DFT results

According to r2SCAN+rVV10, wurtzite AlN alloyed with Er at 16.7% of the cation sites (fully relaxed, single Al₄₀Er₈N₄₈ SQS, single domain) (remark: this method missed its lab check) has a piezoelectric constant d33 of 9.4 pm/V, a piezoelectric constant d31 of -4.0 pm/V, a piezoelectric constant d15 of -3.6 pm/V and a piezoelectric constant d33,f of a clamped film (along c) of 6.13 pm/V.
At the r2SCAN+rVV10 level, wurtzite AlN with Zn on 8.33% of the cation sites and Ta on 4.17% of the cation sites (stress-free, one quasi-random Al42Zn4Ta2N48 cell, single domain) (remark: this method missed its lab check) shows a piezoelectric constant d33 of 6.2 pm/V, a piezoelectric constant d31 of -2.5 pm/V, a piezoelectric constant d15 of -2.7 pm/V and a piezoelectric constant d33,f of a clamped film (along c) of 4.56 pm/V.
According to DFT (PBEsol), wurtzite GaN with 4.17% Mg and 2.08% Nb on the cation sublattice (fully relaxed, single Ga₄₅Mg₂NbN₄₈ SQS, single domain) (remark: the same calculation in r2SCAN+rVV10 missed its lab check) has a piezoelectric constant d33 of 3.2 pm/V, a piezoelectric constant d31 of -1.6 pm/V, a piezoelectric constant d15 of -3.3 pm/V and a piezoelectric constant d33,f of a clamped film (along c) of 2.32 pm/V.
According to DFT (PBEsol), wurtzite Al₀.₈₃Sc₀.₁₇N alloyed with La at 2.08% of the cation sites (fully relaxed, single Al₃₉Sc₈LaN₄₈ SQS, single domain) (remark: the same calculation in r2SCAN+rVV10 missed its lab check) has a piezoelectric constant d33 of 12.8 pm/V, a piezoelectric constant d31 of -5.0 pm/V, a piezoelectric constant d15 of -4.0 pm/V and a piezoelectric constant d33,f of a clamped film (along c) of 8.03 pm/V.
At the DFT-LDA level, wurtzite ZnO alloyed with Mg at 75% of the cation sites (fully relaxed, single Mg₃₆Zn₁₂O₄₈ SQS, single domain) (remark: the same calculation in r2SCAN+rVV10 missed its lab check) shows a piezoelectric constant d33 of 27.5 pm/V, a piezoelectric constant d31 of -11.3 pm/V, a piezoelectric constant d15 of -8.5 pm/V and a piezoelectric constant d33,f of a clamped film (along c) of 11.64 pm/V.
According to r2SCAN+rVV10, Bi-substituted polar orthorhombic ZrO₂ with Bi on 18.8% of cation sites and 4.69% of the O sites vacant to compensate it (fully relaxed (zero stress), one Zr₂₆Bi₆O₆₁ SQS realization, single ferroelectric domain, Voigt axes 1 ∥ long lattice vector and 3 ∥ P counted from fluorite) (remark: not checked against measurements; a more distorted form of the stress-free polar phase is lower; uncertain, as one strain is very soft) has a piezoelectric constant d33 of 0.1 pm/V, a piezoelectric constant d31 of -4.3 pm/V, a piezoelectric constant d32 of -11.3 pm/V, a piezoelectric constant d15 of -15.6 pm/V and a piezoelectric constant d24 of 5.9 pm/V.
According to DFT (r2SCAN), Al,Si-codoped polar orthorhombic (Pca2_1) ZrO₂ with Al on 6.25% and Si on 3.12% of the cation sites and compensating vacancies on 1.56% of the O sites (fully relaxed (zero stress), one Zr₂₉Al₂SiO₆₃ SQS realization, single ferroelectric domain, Voigt axes 1 ∥ long lattice vector and 3 ∥ P counted from fluorite) (remark: not checked against measurements; the polar phase is strongly distorted) has a piezoelectric constant d33 of -1.4 pm/V, a piezoelectric constant d31 of -1.1 pm/V, a piezoelectric constant d32 of -3.3 pm/V, a piezoelectric constant d15 of -6.4 pm/V, a piezoelectric constant d24 of 14.0 pm/V and a piezoelectric constant d33,f of a clamped film (along c) of -2.96 pm/V.
At the r2SCAN+rVV10 level, Yb-substituted polar orthorhombic Hf₀.₅Zr₀.₅O₂ with Yb on 6.25% of cation sites and 1.56% of the O sites vacant to compensate it (fully relaxed (zero stress), one Hf₁₅Zr₁₅Yb₂O₆₃ SQS realization, single ferroelectric domain, Voigt axes 1 ∥ long lattice vector and 3 ∥ P counted from fluorite) (remark: not checked against measurements) shows a piezoelectric constant d33 of -2.2 pm/V, a piezoelectric constant d31 of -1.6 pm/V, a piezoelectric constant d32 of -2.6 pm/V, a piezoelectric constant d15 of -2.1 pm/V, a piezoelectric constant d24 of 7.5 pm/V and a piezoelectric constant d33,f of a clamped film (along c) of -3.59 pm/V.
According to DFT-LDA, wurtzite Al0.75Sc0.25N with Mg on 8.33% of the cation sites and Zr on 8.33% of the cation sites (stress-free, one quasi-random Al28Sc12Zr4Mg4N48 cell, single domain) (remark: the same calculation in r2SCAN+rVV10 missed its lab check) has a piezoelectric constant d33 of 51.2 pm/V, a piezoelectric constant d31 of -17.9 pm/V, a piezoelectric constant d15 of -2.7 pm/V and a piezoelectric constant d33,f of a clamped film (along c) of 19.97 pm/V.
At the hybrid DFT (HSE06) level, wurtzite ZnO alloyed with Mg at 25% of the cation sites (fully relaxed, single Zn₃₆Mg₁₂O₄₈ SQS, single domain) (remark: the same calculation in r2SCAN+rVV10 missed its lab check) shows a piezoelectric constant d33 of 11.6 pm/V, a piezoelectric constant d31 of -5.4 pm/V, a piezoelectric constant d15 of -9.4 pm/V and a piezoelectric constant d33,f of a clamped film (along c) of 6.24 pm/V.
According to DFT (r2SCAN), wurtzite BeO alloyed with Zn at 33.3% of the cation sites (fully relaxed, single Be₃₂Zn₁₆O₄₈ SQS, single domain) (remark: not checked against measurements) has a piezoelectric constant d33 of 2.7 pm/V, a piezoelectric constant d31 of -1.4 pm/V, a piezoelectric constant d15 of -2.4 pm/V and a piezoelectric constant d33,f of a clamped film (along c) of 1.73 pm/V.
According to DFT-LDA, wurtzite Al0.83Sc0.17N with Ga on 33.3% of the cation sites (stress-free, one quasi-random Al24Ga16Sc8N48 cell, single domain) (remark: the same calculation in r2SCAN+rVV10 missed its lab check) has a piezoelectric constant d33 of 8.7 pm/V, a piezoelectric constant d31 of -3.6 pm/V, a piezoelectric constant d15 of -3.6 pm/V and a piezoelectric constant d33,f of a clamped film (along c) of 5.63 pm/V.